Simulation summary

PBE0@PBE gives an isolated sheet of In6Se5S (+1% biaxial strain in its plane) a calculated minimum direct band gap of 2.791 eV.

r²SCAN predicts that TaSiC2 (space group No. 115) has a formation enthalpy of 0.11 eV per atom.